DFT results

PBEsol predicts that CdNi3O4 (C2/m) (+0.75% shear strain between [100] and [001]) has a D(E) averaged from about 0.4 eV below to about 0.4 eV above E_F of 0.353 states/eV per atom, a largest on-site spin moment of 1.439 Bohr magnetons, an energy relative to the unstrained structure of 0.030 meV atom⁻¹ and a tangential stress of 0.023 GPa.
LDA predicts that TaW3S8 (Pmm2) (-1% biaxial strain in the (010) plane) has a D(E) averaged from about 0.4 eV below to about 0.4 eV above E_F of 0.254 states/eV per atom.
LDA predicts that TaNbCN (Cm) (-2.4% uniaxial strain along [010]) has a D(E) averaged from about 0.4 eV below to about 0.4 eV above E_F of 0.379 states/eV per atom.
LAK predicts that HfMoSi4 (Cmme) (remark: doubtful) has a D(E) averaged from about 0.4 eV below to about 0.4 eV above E_F of 0.267 states/eV per atom.
PBE predicts that orthorhombic ditungsten carbide (-2.4% biaxial strain in the (001) plane) has a D(E) averaged from about 0.4 eV below to about 0.4 eV above E_F of 0.467 states/eV per atom, an energy relative to the unstrained structure of 28.80 meV atom⁻¹ and a mean in-plane stress σ_∥ (positive = tensile) of -15.67 GPa.
PBEsol predicts that tantalum hemicarbide (Ta2C) (Pbcn) has a D(E) averaged from about 0.4 eV below to about 0.4 eV above E_F of 0.363 states/eV per atom.
LDA predicts that TiTaSi4 (P2_1/m) (P21/m order with 67% unlike pairs) has a D(E) averaged from about 0.4 eV below to about 0.4 eV above E_F of 0.402 states/eV per atom.
r2SCAN+D3(BJ) gives SbB5N6 (Amm2) (remark: doubtful) a D(E) averaged from about 0.4 eV below to about 0.4 eV above E_F of 0.218 states/eV per atom.
PBE predicts that CSi2 (Cm) has a D(E) averaged from about 0.4 eV below to about 0.4 eV above E_F of 0.149 states/eV per atom.
PBE+D3(BJ) gives W2Re2S4TeSe3 (Pm) (at 2 GPa) a D(E) averaged from about 0.4 eV below to about 0.4 eV above E_F of 0.386 states/eV per atom.
revPBE gives rutile MoO2 (P42/mnm) a D(E) averaged from about 0.4 eV below to about 0.4 eV above E_F of 0.372 states/eV per atom.
PBEsol gives Hf2WTiO8 (C2/m) (+0.8% biaxial strain in the (010) plane) (remark: doubtful) a D(E) averaged from about 0.4 eV below to about 0.4 eV above E_F of 0.518 states/eV per atom.
r2SCAN predicts that Sn8C7Ge (P3m1) (-0.8% biaxial strain in the (0001) plane) has a D(E) averaged from about 0.4 eV below to about 0.4 eV above E_F of 0.142 states/eV per atom.
optB86b-vdW predicts that Ti3Ta3Ru4Cu2 (P-3m1) (+2.4% biaxial strain in the (0001) plane) (remark: doubtful: the average over energy may be far from the value at the Fermi level itself, and can even change the other way) has a D(E) averaged from about 0.4 eV below to about 0.4 eV above E_F of 0.660 states/eV per atom.
r2SCAN gives Hf6O (P-31c) (-1% biaxial strain in the (0001) plane) a D(E) averaged from about 0.4 eV below to about 0.4 eV above E_F of 0.504 states/eV per atom, an energy relative to the unstrained structure of 3.616 meV atom⁻¹ and a mean in-plane stress σ_∥ (positive = tensile) of -3.011 GPa.
r2SCAN+D4 predicts that Ga3B3N5As (P3m1) (-2.4% biaxial strain in the (0001) plane) (remark: doubtful) has a D(E) averaged from about 0.4 eV below to about 0.4 eV above E_F of 0.108 states/eV per atom.
LDA gives Ti6AlSiC4 (P-6m2) a D(E) averaged from about 0.4 eV below to about 0.4 eV above E_F of 0.312 states/eV per atom.
PBE+D3(BJ) predicts that WMo3Te8 (Pm) (+1.5% biaxial strain in the (001) plane) has a D(E) averaged from about 0.4 eV below to about 0.4 eV above E_F of 0.363 states/eV per atom, an energy relative to the unstrained structure of 5.187 meV atom⁻¹ and a mean in-plane stress σ_∥ (positive = tensile) of 2.313 GPa.
PBEsol gives RuCoIrPtSi8 (Pmm2) (-2.4% biaxial strain in the (001) plane) a D(E) averaged from about 0.4 eV below to about 0.4 eV above E_F of 0.357 states/eV per atom.
LDA gives VW2MoS8 (P3m1) (at 2 GPa) a D(E) averaged from about 0.4 eV below to about 0.4 eV above E_F of 0.206 states/eV per atom and a largest on-site spin moment of 0.001 Bohr magnetons.
PBE predicts that PtNi6 (R-3m) (spins alternating (11-20) planes) (remark: doubtful) has a D(E) averaged from about 0.4 eV below to about 0.4 eV above E_F of 2.086 states/eV per atom.
WC predicts that Ru4Pt2NiAl7 (P4mm) (-2.4% uniaxial strain along [110], other dimensions held) has a D(E) averaged from about 0.4 eV below to about 0.4 eV above E_F of 0.440 states/eV per atom.
PBE+D3 predicts that BaSb2 (Pa-3) has a D(E) averaged from about 0.4 eV below to about 0.4 eV above E_F of 1.216 states/eV per atom.
PBE+rVV10L gives TaNbSSe3 (P3m1) (+1.5% biaxial strain in the (0001) plane) (remark: doubtful) a D(E) averaged from about 0.4 eV below to about 0.4 eV above E_F of 0.685 states/eV per atom.
revTPSS predicts that Mg10TlIn (C2) (-3.6% biaxial strain in the (001) plane) has a D(E) averaged from about 0.4 eV below to about 0.4 eV above E_F of 0.385 states/eV per atom.
LDA predicts that AuCuSn2 (R-3) (+2% biaxial strain in the (0001) plane, other dimensions held) has a D(E) averaged from about 0.4 eV below to about 0.4 eV above E_F of 0.338 states/eV per atom, an energy relative to the unstrained structure of 9.599 meV atom⁻¹ and a mean in-plane stress σ_∥ (positive = tensile) of 3.879 GPa.
PBE+D3(BJ) gives Nb2Mo2Se5Te3 (Pm) (+1.6% uniaxial strain along [001], other dimensions held) a D(E) averaged from about 0.4 eV below to about 0.4 eV above E_F of 0.450 states/eV per atom, an energy relative to the unstrained structure of 0.845 meV atom⁻¹ and a uniaxial stress (tension positive) of 0.782 GPa.
PBEsol gives HfMoCo2Si2 (Pmc21) a D(E) averaged from about 0.4 eV below to about 0.4 eV above E_F of 0.583 states/eV per atom.
LDA predicts that WMoTa2S8 (P3m1) (at 2 GPa) has a D(E) averaged from about 0.4 eV below to about 0.4 eV above E_F of 0.322 states/eV per atom.
rSCAN predicts that orthorhombic MnAl6 has a D(E) averaged from about 0.4 eV below to about 0.4 eV above E_F of 0.307 states/eV per atom.
PBEsol gives MnFe2Co2Ni7 (Pmmm) a D(E) averaged from about 0.4 eV below to about 0.4 eV above E_F of 0.882 states/eV per atom, a spin polarization around the Fermi energy of -39.54 % and a largest on-site spin moment of 3.089 Bohr magnetons.
PBEsol predicts that NbW2CN2 (P3m1) (at 4 GPa) has a D(E) averaged from about 0.4 eV below to about 0.4 eV above E_F of 0.513 states/eV per atom.